Compound  Symmetry  Functional  Bulk modulus K [GPa]
Zn₂Cu₄SiGeS₈  C2  PET-OMAD-S (machine-learned potential)  85
Au₈Pt₄La  I4/mmm  GGA-PBEsol  166
Al₃Ga₃Y₂  R3̄m  GGA-PBEsol  75
α-polonium  -  HSE  53
Au₆Ca₂Sb  P3̄m1  GGA-PBEsol  92
Hg₆CdSeTeS₅  Cm  Stillinger-Weber (force field)  61
Pd₂TeSeO₆  Cm  rVV10  34
AgCuHgSiS4  I-4  GGA-PBEsol  77